Calculations on a nanosheet of Sb<sub>4</sub>PTe<sub>5</sub> (dopants close together) with DFT (PBE) yield a lattice constant a of 8.451 Å, a thickness between the outermost atoms of 7.472 Å and a closest separation of the P atom pair of 3.974 Å. Calculations on MoWTe<sub>4</sub> in Cm, monoclinic with PBE+D3(BJ) yield a lattice constant a of 13.83 Å, a lattice parameter b of 3.499 Å, a cell length c of 6.062 Å, a theoretical density of 9.043 g/cm³, an average nearest-neighbor distance ⟨d<sub>NN</sub>⟩ of 2.712 Å and an angle β between the conventional lattice vectors a and c of 98.41 degrees. Calculations on RuPtGeSi in P21 with r2SCAN meta-GGA yield a lattice constant a of 4.776 Å, a lattice parameter b of 4.814 Å, a cell length c of 4.903 Å, a theoretical density of 11.71 g/cm³, an average nearest-neighbor distance ⟨d<sub>NN</sub>⟩ of 2.529 Å and an angle β between the conventional lattice vectors a and c of 92.66 degrees. With r2SCAN meta-GGA, we obtain for dipotassium molybdate (K<sub>2</sub>MoO<sub>4</sub>) in Fd-3m, cubic a lattice constant a of 9.930 Å. With DFT (PBEsol), we obtain for a silver-on-magnesium substitution (next to 4 S) in Mg<sub>6</sub>S<sub>4</sub>TeSe in P3, trigonal (16.7% Ag doping) a lattice constant a of 7.138 Å, a cell length c of 6.712 Å, a doped-site bond distance d<sub>avg</sub>, averaged over the 4 nearest neighbours of 2.506 Å and a ΔV/V (per-atom volumes) of 0.201 %. With DFT (PBE), we obtain for a lead-on-silver substitution in AgIrLa<sub>2</sub>Sb<sub>2</sub> in R3m, rhombohedral (1 of 4 replaced) a lattice constant a of 4.740 Å, a cell length c of 26.71 Å, a doped-site bond distance d<sub>avg</sub>, averaged over the 8 nearest neighbours of 3.266 Å and a ΔV/V (per-atom volumes) of 3.218 %. Calculations on platinum(IV) sulfide (PtS<sub>2</sub>) in P-3m1, trigonal with PBE+D3(BJ) yield a lattice constant a of 3.584 Å, a cell length c of 4.644 Å, a theoretical density of 8.332 g/cm³, an average nearest-neighbor distance ⟨d<sub>NN</sub>⟩ of 2.396 Å and an average interlayer spacing of 4.644 Å. Measurements on PtS2 (P-3m1) find a = 3.544, c = 5.029 Å (CdI2 type) and a density of 7.66 g/cm³ (298 K). With DFT (PBEsol), we obtain for In2CS in P3m1 a lattice constant a of 3.790 Å, a cell length c of 6.619 Å, a theoretical density of 5.521 g/cm³, an average nearest-neighbor distance ⟨d<sub>NN</sub>⟩ of 2.269 Å and a minimum nearest-neighbour distance of 2.150 Å. With DFT (PBE), we obtain for a phosphorus-on-carbon substitution (site 1 of 6) in SnSi<sub>5</sub>C<sub>6</sub> in P3m1, trigonal (1 of 18 replaced) a lattice constant a of 3.212 Å, a cell length c of 15.81 Å, a doped-site bond distance d<sub>avg</sub>, averaged over the 4 nearest neighbours of 2.207 Å and a ΔV/V (per-atom volumes) of 3.125 %. With DFT (PBEsol), we obtain for PdPtTe<sub>4</sub> in P2<sub>1</sub>/c, monoclinic a lattice constant a of 6.597 Å, a lattice parameter b of 6.587 Å, a cell length c of 6.567 Å, a theoretical density of 9.449 g/cm³, an average nearest-neighbor distance ⟨d<sub>NN</sub>⟩ of 2.705 Å and an angle β between the conventional lattice vectors a and c of 90.81 degrees. With DFT (PBEsol), we obtain for Al<sub>2</sub>NP in P3m1, trigonal a lattice constant a of 3.460 Å and a cell length c of 5.767 Å. Calculations on a thallium-on-lead substitution in a sheet of lead(II) iodide (PbI<sub>2</sub>) (1 of 12 replaced) with DFT (PBEsol) yield a lattice constant a of 4.530 Å, a thickness between the outermost atoms of 3.738 Å, a doped-site bond distance d<sub>avg</sub>, averaged over the 6 nearest neighbours of 3.196 Å and a per-atom area change ΔA/A<sub>0</sub> of -0.409 %.